First-principles data

O1-NiO2 [P-3m1] / DFT-LDA / theoretical Eg (direct) 0.918 eV
In3VSe4 [I-43m] / rVV10 / theoretical Eg (direct) 1.250 eV
β-Al2TiO5 [Cmcm], +2.4% uniaxial strain along [010] / r2SCAN meta-GGA / theoretical Eg (direct) 3.694 eV
NbAu3Te4 [P-43m], -3% biaxial strain in the (110) plane / HSE06 hybrid DFT / theoretical Eg (direct) 1.682 eV